DFT results

According to r2SCAN + T-matrix and Boltzmann transport, Y incorporated on the C sublattice (Y_C) in 3C-SiC (defect charge +3, Y in a relaxed off-site position, scattering by free carriers excluded, 1e20 defects per cm³) (remark: this method missed its lab check on dopants that give free carriers; the defect's scattering is probably a little low) has an avg. phonon-defect relaxation rate 1/τ_def (f = 2 THz) of 2.9 ns⁻¹, an avg. phonon-defect relaxation rate 1/τ_def (f = 3 THz) of 380 ns⁻¹, an avg. phonon-defect relaxation rate 1/τ_def (f = 4 THz) of 50 ns⁻¹, an avg. phonon-defect relaxation rate 1/τ_def (f = 6 THz) of 130 ns⁻¹, an avg. phonon-defect relaxation rate 1/τ_def (f = 8 THz) of 210 ns⁻¹ and an avg. phonon-defect relaxation rate 1/τ_def (f = 12 THz) of 180 ns⁻¹.
According to r2SCAN + T-matrix and Boltzmann transport, Ni incorporated on the Al sublattice (Ni_Al) in wurtzite AlN [P6_3mc] (1×10^20 uncharged defects per cm³, each with 3 unpaired electrons) (remark: this method missed its lab check; leaves out scattering by the defect's spin or reorientation) has an avg. phonon-defect relaxation rate 1/τ_def (f = 2 THz) of 0.28 ns⁻¹, an avg. phonon-defect relaxation rate 1/τ_def (f = 3 THz) of 2.0 ns⁻¹, an avg. phonon-defect relaxation rate 1/τ_def (f = 4 THz) of 12 ns⁻¹, an avg. phonon-defect relaxation rate 1/τ_def (f = 6 THz) of 200 ns⁻¹, an avg. phonon-defect relaxation rate 1/τ_def (f = 8 THz) of 72 ns⁻¹ and an avg. phonon-defect relaxation rate 1/τ_def (f = 12 THz) of 77 ns⁻¹.
According to r2SCAN + T-matrix and Boltzmann transport, S incorporated on the O sublattice (S_O) in wurtzite ZnO (defect conc. 1E20/cm³, charge 0) (remark: this method missed its lab check) has an avg. phonon-defect relaxation rate 1/τ_def (f = 1.5 THz) of 1.3 ns⁻¹, an avg. phonon-defect relaxation rate 1/τ_def (f = 2 THz) of 8.7 ns⁻¹, an avg. phonon-defect relaxation rate 1/τ_def (f = 3 THz) of 34 ns⁻¹ and an avg. phonon-defect relaxation rate 1/τ_def (f = 4 THz) of 27 ns⁻¹.
At the PBEsol (partly with r2SCAN force constants) + T-matrix and Boltzmann transport level, a vacancy on the O sublattice of α-Ga2O3 (defect conc. 1E20/cm³, charge 0) (remark: the same calculation in r2SCAN missed its lab check; the change in the bonds probably reaches beyond the atoms calculated; a lower structure may have been missed; this charge state may not be the stable one) shows an avg. phonon-defect relaxation rate 1/τ_def (f = 1.5 THz) of 120 ns⁻¹, an avg. phonon-defect relaxation rate 1/τ_def (f = 2 THz) of 7.0 ns⁻¹, an avg. phonon-defect relaxation rate 1/τ_def (f = 3 THz) of 40 ns⁻¹, an avg. phonon-defect relaxation rate 1/τ_def (f = 4 THz) of 56 ns⁻¹, an avg. phonon-defect relaxation rate 1/τ_def (f = 6 THz) of 82 ns⁻¹ and an avg. phonon-defect relaxation rate 1/τ_def (f = 8 THz) of 96 ns⁻¹.